Calculated properties

compound; space group; theory; electron effective mass m* [mₑ]
Na₃LiNp₂S₆ (sodium lithium neptunium sulfide); C2/m, monoclinic; DFT (r2SCAN); 11.00
Gd5Y3O12; I212121; DFT (r2SCAN); 0.67